DFT results

formula & space group & functional & remark & mixing energy relative to SiGe and SnGe in the F-43m structure [meV atom⁻¹] \\
\hline
SnSi3Ge4 & P-43m & revPBE & doubtful: it includes the strain energy of another functional's geometry & 40.22 \\
cubic ordered Sn$_{0.375}$Si$_{0.125}$Ge$_{0.5}$ & P-43m & DFT (r2SCAN) & doubtful: it includes the strain energy of another functional's geometry & 31.46 \\
tetragonal ordered Sn$_{0.25}$Si$_{0.25}$Ge$_{0.5}$ & P-4m2 & DFT (r2SCAN) & doubtful: it includes the strain energy of another functional's geometry & 47.06 \\